Calculated properties

Crystal	Symmetry	Case	Theory	Remark	Result
complex of one CO2 molecule with a free-standing hexagonal BN monolayer whose pore (one missing six-atom ring) is lined by 6 H atoms, one per rim atom	-	-	RPBE-D3(0) on r²SCAN+rVV10 geometries	r2SCAN+rVV10 missed its lab check on the few such cases measured; the molecule can also react with the sheet	adsorption energy E_ads in the physisorbed state (negative when bound) -0.181 eV
gas-phase reaction Ru(CH2CHCHCH2)(CO)3 → Ru(CH2CHCHCH2)(CO)2 + CO	-	-	ωB97M-V//PBE0-D3(BJ)	this method missed its lab check	reaction enthalpy ΔrH at T = 298 K 159.5 kJ/mol
amorphous In-Ga-Zn oxide (In:Ga:Zn = 1:3:6)	-	Zn atom (bonded to 4 O; 2.29 Å from the defect) at an O vacancy holding one H (charge -1; as H on metal; the missing O was bonded to 1 Ga and 3 Zn; nearest metals Zn at 1.4 Å, Zn at 1.4 Å, Zn at 1.6 Å, Zn at 3.4 Å and Zn at 3.4 Å)	r²SCAN	not checked against measurements; a learned potential made the glass; metals trap two of the electrons, and in HSE06 such forms are almost never as stable as charge +1; without the cell's charged background, about 0.2 eV higher per unit of positive charge; with the core hole its sign may differ	Zn 1s XPS binding energy shift (initial-state approximation) referenced to the mean of all Zn sites in the defect-free film -0.32 eV; ΔEB(Zn 1s, initial state) with respect to the same site in the defect-free cell -0.46 eV
Me-amd ligand loss from CuO(Me-amd)* to give CuO* and Me-amd* on the (111) surface of copper	-	Me-amd: N,N'-dimethylacetamidinate	harmonic transition-state theory on rev-vdW-DF2	this method missed its lab check on barriers	log10 of the forward rate constant in s⁻¹ at 200 °C 4.4; log10 of the forward rate constant in s⁻¹ at 300 °C 5.9; log10 of the forward rate constant in s⁻¹ at 400 °C 6.9; log10 of the backward rate constant in site⁻¹ s⁻¹ at 300 °C and unit coverages 11.5
an N vacancy near the interface of Si4O5N2 on Si(001)	-	0.6 Å into the Si from interface 1, at a site bonded to 3 Si	TASK	one site in one model; shallow levels aren't counted; the carrier is trapped on other atoms nearby	preferred charge state for a Fermi level at the Si valence-band edge 0.00 e; thermodynamically stable charge state for EF at the Si CBM -1 e
Σ35 (513)[11-2] symmetric tilt grain boundary in bcc W	-	-	PBEsol	not checked against measurements	ideal work of separation 5.15 J/m^2
(0001)-oriented α-Al2O3 with its surface hydroxylated to 15.3 bridging OH per nm²	-	C atom (in C10H24MoN3; bonded to N and 3 C; one of 2 alike) of the adsorbed product of the step O-H* + Mo(NtBu)2(NMe2)2 → O-Mo(NtBu)2(NMe2)* + HNMe2, θ = 0.73 nm⁻²	r²SCAN ΔSCF on r²SCAN+rVV10 geometries	not checked against measurements; the product may have lower forms	core-level C 1s binding-energy shift (relative to C bonded to N and 3 C in gaseous Mo(NtBu)2(NMe2)2) -0.49 eV; initial-state part of the C 1s shift (relative to C bonded to N and 3 C in gaseous Mo(NtBu)2(NMe2)2) 0.18 eV; final-state (screening) part of the C 1s shift (relative to C bonded to N and 3 C in gaseous Mo(NtBu)2(NMe2)2) -0.67 eV
gaseous GeCpMe3	-	name: (cyclopentadienyl)trimethylgermane	ωB97X-D3(BJ)	-	charge on the Ge atom from Hirshfeld population analysis (HPA) 0.41 e; net Hirshfeld charge on the C₅H₅ ligand -0.14 e; stockholder (Hirshfeld) charge on each methyl ligand -0.09 e
germanium (Ge)	Fd-3m	Sn_Ge at a Lomer edge dislocation, Burgers vector 1/2⟨110⟩, line along ⟨110⟩, glide plane (001), core structure: 5/7 ring, one defect per 16.1 Å of line	r²SCAN	the crystal between the cell's cores is strongly sheared	nearest-neighbour distance of Sn in the bulk, charge state 0 2.59 Å; net charge on the tin atom from Löwdin population analysis, for the bulk defect with total charge 0 0.26 e; relaxation volume in the bulk, charge state 0 11.0 Å3
In0.5Ga0.5As(110) at zero adsorbate coverage	-	etch step *InCl2 + Cl2(g) → *InCl2-Cl + Cl (on 1 As and 1 In) (Cl2 splitting its Cl-Cl bond; once the site has reacted with 2 Cl2), 1.46 nm² surface cell	RPBE//r²SCAN+rVV10	not checked against measurements; a surface atom is also pulled from its site; the alloy is an ordered stand-in; the reacting atom has left the lattice	E(product) − E(separated reactants) -1.47 eV
amorphous In-Ga-Zn oxide (In:Ga:Zn = 3:1:2)	-	O atom (bonded to 1 In and 3 Zn at 1.97 to 2.15 Å), defect-free, quenched sample 4	r²SCAN	such values missed their lab check; a learned potential made the glass	nuclear quadrupole coupling constant C_Q of ¹⁷O 2.25 MHz; η (EFG) 0.35
clean Mo(110) surface	-	reaction C2H3O* → CH3* + CO* at a full inhibitor layer of acetic acid (bound by AcOH → C2H3O* + O* + ½ H2; 3.9 per nm²), 1.54 nm² supercell	r²SCAN+rVV10	this method missed its lab check on layers' densities and losses	activation energy (E_act) 1.35 eV
a Ga dangling bond (backed by three As) near the interface of HfO2 on GaAs(110)	-	0.9 Å into the GaAs from interface 1, the upper (110) face of GaAs against HfO2	TASK	one site in one model; shallow levels aren't counted	equilibrium charge state with EF = E_VBM of GaAs 1 e; thermodynamically stable charge state at EF = E_CBM in GaAs -1 e
Hf2Si2O5N2 with an amorphous structure	-	reaction Hf-O + HF → Hf-F + H-O of one molecule with one Hf-O bond, for one 1.96 Å Hf–O bond selected for low product energy, attacked Hf coordinated by 6 O, leaving O by 2 Hf, Hf–O–Hf angle 147°	PBE0-D3(BJ) on r²SCAN+rVV10 geometries	a learned potential made the glass; the molecule splits at another bond first; the attacked bond doesn't fully break	theoretical supercell band gap at Γ in the product state 4.99 eV
NiSi2	Fm-3m	randomly placed interstitial H atoms, 5.8 per 100 lattice sites	PBEsol	-	d_min(H–H) 3.60 Å; d_min(H–Ni) 2.60 Å; d_min(H–Si) 1.57 Å; d_min(Ni–Ni) 3.65 Å; d_min(Ni–Si) 2.23 Å; d_min(Si–Si) 2.47 Å
Cu4InMg	F-43m	-	PBEsol	not checked against measurements	electron-phonon coupling constant λ 0.348; electron–phonon transport coupling parameter 0.345; ω_log 13.6 meV